Within HSE06, scheelite-type BaWO4 (+2% biaxial strain in the (100) plane, other dimensions held) is found to have a nearest-neighbor distance averaged over all atoms of 1.954 Å, a shortest center-to-vertex distance in the O coordination polyhedron of 1.785 Å and a distance from O to its farthest first-shell neighbor of 1.786 Å.
Sn2Ge3Se5 (space group Immm) (+3% biaxial strain in the (001) plane) was studied in vdW-DF2 (remark: doubtful: the gap is so narrow that the bands may be crossed or inverted), where its computed smallest direct gap equals 0.236 eV.
SnAl2GeP4 (space group Amm2) (Amm2 order with 100% unlike pairs) was studied in PET-MAD-S 1.6 (machine-learned potential), where its transverse wave speed cT in a polycrystalline solid equals 3.035 km s⁻¹ and its elastic-constant Debye temperature TD equals 361.5 K.
Within PBEsol, B5P2BiSb2 (space group R3m) is found to have an E_f of 0.32 eV per atom.
CsNa2AsSe4 (space group I-42m) was studied in PBEsol, where its cell volume per atom equals 31.4 Å³/atom.
Within r²SCAN, RbLi2BiCl6 (space group R-3) is found to have an E_f of -1.76 eV per atom.
Within MACE-MPA-0 (machine-learned potential), UGa (space group Cmmm) (started as Cmmm) is found to have an E_f of 0.07 eV per atom.
Within HSE06, UGeSe (space group I4/mmm) (+1% uniaxial strain along [001]) is found to have a net magnetization of 0.71 μB/atom.